{"formula": "Ba(N3)Cl", "sg": "#11", "xc": "r2SCANh", "remark": "without LO-TO splitting", "top optical phonon [cm⁻¹]": 2169}
{"formula": "ScTa(PO4)2(SO4)", "sg": "#9", "xc": "r2SCAN", "computed Kane energy of the transition across the least direct gap [eV]": 0.05}